Computed values

crystal	symmetry	case	functional	remark	result
YZn2Ga2	P4/nmm	neutral V_{Ga} defect (4-fold site), 30-atom cell, chemical potentials of the pure elements	GAM	doubtful: it includes the strain energy of another functional's geometry	E_f 1.24 eV
GeO2	Cc	(010) surface, 13.4 Å film	MACE-MPA-0+D3(BJ) (machine-learned potential)	doubtful: the cells may differ in a second way, such as a distortion that only some of them made, so their differences needn't come from the stated change	surface energy σ 1.01 J m⁻²
MnZnGa4O8	F-43m	-	DFT (r2SCAN)	-	magnetic moment per atom 0.36 μB per atom
TiRuRhAl	F-43m	Zn_{Al} defect, 1 out of 8	DFT (r2SCAN)	-	density of states within about 0.4 eV of the Fermi energy 0.232 states/eV per atom
ordered RbCl0.2I0.8	Immm	(100) face, t_film = 10.0 Å	DFT (PBEsol)	-	surface energy σ 0.18 J m⁻²
Cu4TiGeSe6	Cm	-	DFT (r2SCAN)	-	average volume per atom 21.6 A^3/atom
Ti2Pt9Ge	P4/mmm	neutral Ti_{Pt} defect (site 2 of 4), 24-atom supercell	MVS	-	density of states within about 0.4 eV of the Fermi energy 0.603 states/eV per atom
MnSnF6	P-1	Mg_{Mn} defect, 1 out of 4	DD-RSH-CAM	-	computed widest gap in the density of states around EF 8.534 eV; computed E_LUMO − E_HOMO 8.534 eV; net magnetic moment of the simulation cell (spin only) 5 Bohr magnetons; max. atomic spin moment ms 4.561 Bohr magnetons
Sc3ZnGa2	P4/mmm	neutral Ga vacancy, 24-atom cell	DFT (PBEsol)	-	density of states within about 0.4 eV of the Fermi energy 0.690 states/eV per atom
SrMgAuAg	R3m	Hf substituting for Sr, 1 in 13	DFT (r2SCAN)	-	substitution energy 2.08 eV
Ag2CdSiSeTe3	Cm	(010) face, t_film = 4.4 Å	hybrid DFT (HSE06)	-	mean nearest-neighbour distance 2.531 angstrom; slab thickness d between the centres of the outermost atoms 4.089 angstrom; minimum distance between any two atoms 2.306 angstrom
FeNiAu2	P4mm	-	DFT (PBEsol)	-	density of states within about 0.4 eV of the Fermi energy 0.782 states/eV per atom; spin polarisation near the Fermi level -57.59 %; max. atomic spin moment ms 2.796 Bohr magnetons
HfCoAl2	Cmcm	(001) surface, 13.2 Å film	DFT (r2SCAN)	-	surface energy σ 2.16 J m⁻²
Fe5Ag2Pt2Ni	Pmm2	-	DFT (r2SCAN)	doubtful: it includes the strain energy of another functional's geometry	excess enthalpy over a mechanical mixture of Pmmm Fe5Pt4Ni and Pmmm Fe5Ag4Ni -18.5 meV/atom
ordered Ge0.8Sn0.1Si0.1	Cm	-	DFT (PBEsol)	-	ΔHf 0.03 eV per atom
L12 ZrRh3	Pm-3m	Hf_{Zr} defect, 1 out of 8	hybrid DFT (HSE06)	-	substitution energy -0.16 eV
α′-Ag3In	-	Ni_{Ag} defect, doped with 16.7% nickel	DFT (r2SCAN)	-	mean dopant-site bond length (CN = 12) 2.906 angstrom; atomic volume change ΔΩ/Ω0 -5.468 %
LiAl2Pt3Pd6	C2/m	-	r2SCAN+SOC	-	ΔHf -0.53 eV per atom
L12 Pt3Sn	Pm-3m	Au substituting for Pt, 16.7% Au	DFT (r2SCAN)	-	density of states within about 0.4 eV of the Fermi energy 0.423 states/eV per atom
InGa3	I4/mmm	-	hybrid DFT (HSE06)	doubtful: it includes the strain energy of another functional's geometry	ΔHf 0.08 eV per atom
SrPb2C3O9	C2	-	hybrid DFT (HSE06)	doubtful: the cell and its end members may not have kept one structure	excess enthalpy over a mechanical mixture of R32 PbCO3 and R32 SrCO3 -1.083 meV/atom
TlCuS	P4/nmm	Zn_{Cu} defect, 1 out of 8	hybrid DFT (HSE06)	doubtful: it includes the strain energy of another functional's geometry	substitution energy 0.15 eV
TiNH	P4/nmm	-	LAK	-	density of states within about 0.4 eV of the Fermi energy 0.187 states/eV per atom
La2LuScO6	P-6m2	S substituting for O (next to 3 Lu), 1 in 24	DFT (r2SCAN)	-	substitution energy 3.24 eV